Compound	Space group	System	Functional	Remark	Result	observed
LaRuZn	P-62m	-	optB86b-vdW	doubtful: it includes the strain energy of another functional's geometry	heat of formation -0.25 eV/atom	-
rhombohedral Mg2Sc3MnS8	No. 166	under 1 GPa	DFT (PBEsol)	-	net magnetic moment μ 0.29 μ_B/atom	-
CCl3F3Si	C2/m	-	HSE06+D3	-	theoretical band gap E_g 7.86 eV	-
trigonal Zr2PtS6	No. 164	-	TASK	-	electron effective mass 0.67 m0	-
monoclinic Li3MgPt4Zn4	No. 8	-	DFT (r2SCAN)	-	mean atomic volume 13.9 Å^3/atom	-
Ga3Al2P2Sb3	I-4m2	on the lattice of Ga3Al2As2Sb3	hybrid DFT (HSE06)	-	theoretical band gap E_g 0.85 eV	-
rock-salt CdO	-	+1.5% uniaxial strain parallel to [001]	PET-OMAD-S (machine-learned potential)	-	strain energy 1.145 meV atom⁻¹; uniaxial stress (+ tensile, − compressive) 1.850 GPa	-
B2 CoFe	-	+0.8% uniaxial strain parallel to [001]	mTASK	-	net magnetic moment μ 2.47 μ_B/atom	unstrained CoFe (Pm-3m): saturation moment per atom = 2.5 μB (0 K)
orthorhombic HfTi2Ga4	No. 71	under 16 GPa	DFT (r2SCAN)	-	electronic density of states near the Fermi level (within about 0.2 eV) 0.380 states/eV per atom	-
monoclinic Sn2GeSe3	No. 12	C2/m site ordering	DFT (PBEsol)	-	relative energy vs. Immm ordering -3.290 meV atom⁻¹	-
trigonal FrKNaSb	No. 164	-	r2SCAN+D3(BJ)+SOC	-	heat of formation -0.56 eV/atom	-
tetragonal Cr5Au3	No. 123	-	DFT (PBEsol)	doubtful	elastic stiffness constant C13 128.4 GPa; elastic stiffness constant C33 185.2 GPa; elastic stiffness constant C44 78.29 GPa; largest on-site spin moment 3.332 μ_B; Poisson's ratio (Hill) 0.330; longitudinal sound velocity v_l (polycrystalline) 4.253 km s⁻¹	-
tetragonal YTa4Mn5	No. 123	-	DFT (PBEsol)	-	electronic density of states near the Fermi level (within about 0.2 eV) 0.846 states/eV per atom; electron spin polarization in an energy window around E_F -32.72 %; largest on-site spin moment 0.355 μ_B	-
monoclinic Cu4Hf2Te5S	No. 8	-	DFT (LDA)	-	theoretical band gap E_g 0.21 eV	-
Ba2IrN6	Fm-3m	-	DFT (PBEsol)	-	electronic density of states near the Fermi level (within about 0.2 eV) 1.035 states/eV per atom	-
tetragonal ZrPd6Bi	No. 123	-	rSCAN	-	electronic density of states near the Fermi level (within about 0.2 eV) 0.429 states/eV per atom	-
monoclinic Sc6SnGeS4	No. 12	-	SevenNet-l3i5 (machine-learned potential)	-	mean atomic volume 19.4 Å^3/atom	-
orthorhombic NbWAl2Rh2	No. 44	lattice fixed to that of NbWRu2Rh2	HSEsol	-	electronic density of states near the Fermi level (within about 0.2 eV) 0.652 states/eV per atom	-
Mo4Al	I4/m	-	MS1	-	electronic density of states near the Fermi level (within about 0.2 eV) 0.546 states/eV per atom	-
tetragonal V3Ag2	No. 139	-	hybrid DFT (HSE06)	-	electronic density of states near the Fermi level (within about 0.2 eV) 0.446 states/eV per atom	-
tetragonal La2Zn5Al3	No. 115	under 4.5 GPa	HISS+SOC	-	mean atomic volume 19.1 Å^3/atom	-
tetragonal Ti4FeAu	No. 123	-	LAK	-	electronic density of states near the Fermi level (within about 0.2 eV) 0.532 states/eV per atom	-
orthorhombic Sr3LaSe4	No. 65	-	MACE-MPA-0 (machine-learned potential)	without LO-TO splitting	highest phonon wavenumber at q = 0 (without LO–TO splitting) 151 cm^-1	-
MgTaCo4Ga2	P4/mmm	-	LAK	-	electronic density of states near the Fermi level (within about 0.2 eV) 0.529 states/eV per atom; electron spin polarization in an energy window around E_F 21.18 %; largest on-site spin moment 0.733 μ_B	-